Simulation summary

Ga2Al3PSb3As (No. 5); HSE03 (remark: doubtful: it includes the strain energy of another functional's geometry); formation energy referenced to the Imm2 phases of Ga2Al3PAs4 and Ga2Al3PSb4 11.07 meV/atom